Calculated properties

r2SCAN gives tetragonal silicon dioxide (SiO₂) (space group I4₁/amd) (remark: doubtful: it includes the strain energy of another functional's geometry) a relative total energy (P3221 phase taken as zero) of 208.3 meV atom⁻¹. SevenNet-l3i5 (machine-learned potential) gives alpha-quartz germanium oxide (space group P3₁21) a relative total energy (P3221 phase taken as zero) of -0.01 meV atom⁻¹. r2SCAN+rVV10 gives monoclinic elemental selenium (Se) (space group C2/m) (remark: doubtful: it includes the strain energy of another functional's geometry) a relative total energy (P3221 phase taken as zero) of 170.3 meV atom⁻¹.